{"formula": "Pr2BeSb4", "sg": "P-4m2, no. 115", "xc": "r2SCAN+rVV10", "K0 [GPa]": 68}